Q: What does a mean-field microkinetic model on rev-vdW-DF2 (worse than guessing on published processes) give for thermal ALD of Cu on Cu(111) from Cu(P(CH₃)₃)(acac), then N₂O (doses: 10 Pa for 2 s then 100 Pa for 10 s, with 5 s purges, acac: acetylacetonate) (remark: this model missed its lab check; the model has no sink for the precursor's carbon, so any that stays limits growth; saturation is unsure, as dense layers rebuild the surface; self-limited growth, with solid C favoured; growth that counts as self-limited may still rise with the dose)?
A: The net Cu loading per cycle at T = 200 °C is 18 atoms/nm².